At the ωB97M-V//ωB97X-D3(BJ) level, the gas-phase dissociation SiCl2(NHtBu)⁻ → SiCl2 + NHtBu⁻ (remark: not checked against measurements) shows a dissociation energy at 0 K of 4.02 eV. According to PBEsol ΔSCF on HSE06 geometries, an O atom (bonded to 1 H at 0.98 Å and 2 Al at 1.82 to 1.91 Å; bonded to the added H; 1.8 Å into the amorphous Al2O3 from the interface) at an O vacancy with added 2 H (charge +4; 1.6 Å into the amorphous Al2O3 from the interface) in a stack of amorphous InGaZn4O7 with an amorphous Al2O3 overlayer (remark: atoms' shifts narrowly missed their lab check; one small model of the interface; includes a wider rearrangement of the stack; atoms move off their sites; the passivant doesn't stay bonded at the defect) has a core-level O 1s binding-energy shift (relative to the same atom without the defect) of 3.95 eV, an initial-state part of the O 1s shift (relative to the same atom without the defect) of 3.73 eV and a final-state (screening) part of the O 1s shift (relative to the same atom without the defect) of 0.22 eV. According to RPBE//rev-vdW-DF2, the reaction SiF* + H* → HF* + Si* on Si-terminated IrSi(011) (axes b < a < c) (remark: not checked against measurements) has a reaction energy (each species adsorbed separately) of 1.39 eV. At the HISS level, interstitial H near the a-Al2O3/a-InGaZnO4 interface (0.5 Å into the amorphous InGaZnO4 from interface 1, bonded to 1 O at charge +1, bonded to 1 Ga + 1 Zn at charge -1) (remark: one site in one model; a metastable level in HSE06; the same calculation in HSE06 missed its lab check) shows a transition level above valence band of amorphous InGaZnO4 (0/-1) of 2.40 eV. At the optB88-vdW//r2SCAN+rVV10 level, trimethoxy(propyl)silane adsorbed on clean (0001) facet of Ru (1.01 nm² cell) (remark: not checked against measurements) shows a molecular adsorption energy (negative if bound) of -1.58 eV. According to r2SCAN on r2SCAN+rVV10 geometries, a surface O atom (bonded to 2 Si; 2.5 Å below the surface's top heavy atom; one of 16 alike) of α-cristobalite SiO2(101) with 4.9 F per nm² has a Bader charge of O (ground state) of -1.62 e, a Bader charge of O (with the core hole, counting its charge) of -0.90 e and a range of the initial-state O 1s shifts over the like atoms (highest less lowest) of 0.07 eV. According to DFT-HSE06, the Ge_{N} defect in wurtzite aluminum nitride (charge +2, spin 3/2, about C3v symmetry, nucleus: Al with 3 N at 1.84 Å and 1 Ge at 2.40 Å, 2.4 Å from the atom with the most spin, mean of 3 alike) (remark: the isotropic part lacks core polarization) has an isotropic ²⁷Al hyperfine coupling a of 14.2 MHz and an axial ²⁷Al hyperfine coupling b (A∥ = a + 2b) of 6.74 MHz. At the PBEsol on HSE06 geometries level, the Fe_{Al} defect in α-aluminum oxide (R-3c, #167) (charge -1, spin 2, about C1 symmetry, nucleus: O with 3 Al at 1.80 to 1.91 Å and 1 Fe at 2.01 Å, 2.01 Å from the atom with the most spin) shows an isotropic ¹⁷O hyperfine coupling a of -9.72 MHz, an axial ¹⁷O hyperfine coupling b (A∥ = a + 2b) of -2.26 MHz, a quadrupole coupling eQVzz/h of ¹⁷O of 2.05 MHz and a net spin on the atom (in its Voronoi cell) of 0.063 electrons. At the CCSD(T)//ωB97X-D3(BJ) level, the gas-phase dissociative electron attachment e⁻ + CF2Cl → CFCl + F⁻ (remark: not checked against measurements) shows a thermochemical threshold energy at 0 K of 0.54 eV. At the DD-r2SCAN level, the Pt_{Ga} defect in monoclinic IGZO (P2/m, #10) (with its cations ordered, net spin 1 μB at charge +2 and 0 μB at charge +1) (remark: such values missed their lab check) shows a vertical emission energy if radiative (electron capture at charge +2) of 2.11 eV and a vertical photoionization energy (hole release from charge +2) of 1.98 eV. At the DFT-HSE06 level, the Pt_{Si} defect in diamond cubic silicon (Fd-3m, #227) (net spin 0 μB at charge 0 and 1 μB at charge -1) (remark: the spin is unsure; other motions may carry the capture; the carrier changes its orbital on the way; such barriers missed their lab check, and real ones can be far lower) shows a Marcus capture barrier (hole capture at charge -1) of 0.98 eV. At the B2GP-PLYP-D3(BJ)//ωB97X-D3(BJ) level, the gas-phase dissociative ionization e⁻ + HfCp2Me2 → HfCpMe2⁺ + Cp + 2 e⁻ (remark: not checked against measurements) shows a thermochemical threshold energy at 0 K of 10.61 eV. At the optB86b-vdW level, a parallel bilayer of MoS2 in AbA BcB stacking (at -2% biaxial strain, sites lettered from the bottom, anions in capitals) (remark: not checked against measurements; sensitive to the choice of valence shells) shows an interlayer spacing between the facing atomic planes of 3.074 Å. At the DFT-r2SCAN level, Ni substituting for Al at the coincidence interface of NiAl(110) with bcc Ta(110) (substituting on the most compressed Al site, one antisite atom per 0.70 nm², matched at 2:3 surface cells, rotated by 0°, Ta strained by 0.1% and 0.1%) (remark: not checked against measurements; an idealized interface, with no sites tried inside the Ta) shows a segregation energy from a substitutional site in bulk NiAl (negative if bound) of 0.06 eV. At the RPBE//rev-vdW-DF2 level, the reaction Ti(N(CH3)2)2Cl2* → Ti(N(CH3)2)2Cl* + Cl* on Si-terminated C54-TiSi2(111) (remark: this method puts whole depositions too far uphill) shows a reaction energy (each species adsorbed separately) of 0.30 eV. According to r2SCAN on r2SCAN+rVV10 geometries, a surface N atom (bonded to 5 Ti, and to Ru of the adsorbate; 0.2 Å below the adsorbate-free surface's top heavy atom) beside the adsorbed product of the step RuCp2 → Ru(C5H5)* + C5H5* on bare TiN(100) (coverage 0.86 per nm²) (remark: the product may have lower forms) has a Bader charge of N (ground state) of -1.62 e and a Bader charge of N (with the core hole, counting its charge) of -1.39 e.